- triclinic NbW9 (1-20) surface (space group No. 2): DFT (r2SCAN) surface energy γ 3.5 J/m²
- monoclinic CuInTe3Ti (10-1) surface (space group No. 11): DFT (r2SCAN) surface energy γ 0.3 J/m²
- palmierite-type Ba3Nb2O8 (10-11) surface: DFT (r2SCAN) surface energy γ 0.6 J/m²
- hexagonal B6Ni7Ta8 (10-10) surface (space group No. 174), NM calculation: DFT (r2SCAN) surface energy γ 2.4 J/m²
- hexagonal Ga4NTi8 (10-12) surface (space group No. 194): DFT (r2SCAN) surface energy γ 1.9 J/m²
- tetragonal Ga2GeP4Zn (121) surface (space group No. 82): DFT (r2SCAN) surface energy γ 0.9 J/m²
- orthorhombic B6V5 (010) surface (space group No. 65): DFT (r2SCAN) surface energy γ 4.0 J/m²
- tetragonal CuNaO12Sr2Ta2Ti2 (001) surface (space group No. 86): DFT (r2SCAN) surface energy γ 1.4 J/m²
- triclinic AlLaO6ScY (112) surface (space group No. 2): DFT (r2SCAN) surface energy γ 1.3 J/m²
- tetragonal ErHf2Os3 (110) surface (space group No. 123): DFT (r2SCAN) surface energy γ 2.6 J/m²
- ErReB4 (space group Pbam), (211) surface: DFT (r2SCAN) surface energy γ 2.4 J/m²
- ErIr3B2 (space group P6/mmm), (10-10) surface: DFT (r2SCAN) surface energy γ 2.3 J/m²
- orthorhombic In3O2Sr7 (100) surface (space group No. 65): DFT (r2SCAN) surface energy γ 0.6 J/m²
- hexagonal O2Si (10-12) surface (space group No. 169): DFT (r2SCAN) (remark: may be polar) surface energy γ 1.7 J/m² [experimental value: O2Si (amorphous): mean surface energy = 0.26 J/m² (296 K, total surface energy (enthalpy), heat of solution)]
- trigonal CsK2Nb2O8Y (01-11) surface (space group No. 147): DFT (r2SCAN) (remark: perhaps lowered by a distortion) surface energy γ 0.5 J/m²
- cubic Al2Hf6O (331) surface (space group No. 225): DFT (r2SCAN) surface energy γ 1.9 J/m²